First-principles data

- Tl2CdVF6 [#225]: r2SCAN+U electron effective mass m<sub>n</sub>* (density of states) 0.71 m_e, conduction-band effective DOS at 300 K 1.5e+19 cm⁻³, energy separation to the next conduction band of the same spin 1.39 eV, absolute energy difference between the majority- and minority-spin conduction band edges 0.11 eV, valence-band density-of-states effective mass 38 m_e, effective valence band density of states (300 K) 5.8e+21 cm⁻³
- InPd<sub>5</sub>Si [P4/mmm]: DFT-r2SCAN DOS at E<sub>F</sub> 0.27 per eV per atom